At the MACE-MPA-0 (machine-learned potential) level, a neutral Sc-on-Lu antisite in LuScNi2Sb2 in R3m, No. 160 (24-atom cell, μ_i = μ_i(pure element)) shows a formation energy of -0.01 eV.